DFT results

With PBEsol, we obtain for the ordered In0.5Ga0.5P0.5Sb0.5 (11-20) surface (R3m, no. 160) (film 6.4 angstroms in thickness) a surface energy of 0.6 J/m^2.
With PBEsol, we obtain for the LiFeP (100) surface (P4/nmm, no. 129) (film 9.1 angstroms in thickness) (remark: doubtful) a surface energy of 1.9 J/m^2.